Simulation summary

At the r2SCAN level, Cu1 Ni2 (Immm) shows a calculated band gap E$_{g}$ of 0.00 eV. According to r²SCAN+rVV10, AuGeSe3 (P-1) has a mean atomic volume of 28.3 Å³/atom. According to PET-MAD, harmonic, on a structure that the potential relaxed and DFT didn't, Ba1 La1 Nb1 O5 (P-1) has a wavenumber of the lowest-lying q = 0 optical phonon computed with an ML potential (negative for an unstable mode) of 36 cm⁻¹, a maximum phonon frequency at Γ from a machine-learned interatomic potential (no NAC) of 820 cm⁻¹, a lowest phonon frequency at cell-doubling wavevectors from a machine-learning potential (negative if imaginary) of 20 cm⁻¹, a frequency of the most unstable phonon mode with a machine-learned interatomic potential (negative, or 0 if all modes are stable) of 0 cm⁻¹, a phonon ω$_{max}$ (MLIP) of 824 cm⁻¹ and an average phonon frequency from a machine-learning interatomic potential of 288 cm⁻¹. According to r2SCAN, Al8 Co2 Fe2 Hf1 (C2/m) has a bulk elastic modulus of 140 GPa. At the r²SCAN+rVV10 level, As3 Nb1 Ni2 (C2/m) shows a formation energy of -0.36 eV/atom. At the r2SCAN level, VRu4Si3 (Im-3m) shows a formation energy of -0.64 eV/atom. According to r2SCAN, Ga8C (P21/m) has a density ρ of 5.89 g/cm3, an energy relative to the most stable decomposition products of 143 meV atom⁻¹, an atomization energy per atom of 3.23 eV/atom and a density of states at the Fermi level of 0.32 per eV per atom. At the r²SCAN+rVV10 level, Bi1 O6 Rh1 Ru1 (P2$_{1}$/c) (spin-restricted) shows a density ρ of 8.12 g/cm3, an atomization energy per atom of 4.68 eV/atom and a density of states at the Fermi level of 0.346 per eV per atom. At the r²SCAN+rVV10 level, Ac2 Ag1 As2 Mg1 Sb1 (R3m) shows a formation energy of -1.14 eV/atom. At the r²SCAN+rVV10 level, TiNb4Se8 (P63/mmc) shows a net magnetic moment μ of 0.02 μ_B/atom. At the r2SCAN level, Ir2 Si3 (P2$_{1}$/c) shows a density ρ of 9.75 g/cm3, an energy relative to the most stable decomposition products of 180 meV atom⁻¹, an atomization energy per atom of 6.16 eV/atom and a density of states at the Fermi level of 0.30 per eV per atom. According to r2SCAN, Ga2 N1 (I-42d) has a mean atomic volume of 13.7 Å³/atom. According to r²SCAN+rVV10, O6 Pb2 Ti1 (P6$_{3}$/mmc) has a mean atomic volume of 13.6 Å³/atom. At the r2SCAN level, Cd4 Cs1 Fe5 S12 (P1) shows a formation energy of -0.69 eV/atom. At the r2SCAN level, Mg5Nb2O10 (P-1) (no spin) shows a density ρ of 3.99 g/cm3 and an atomization energy per atom of 5.83 eV/atom. At the r²SCAN+U level, Cu3VO5 (P2/m) shows a net magnetic moment μ of 0.00 μ_B/atom.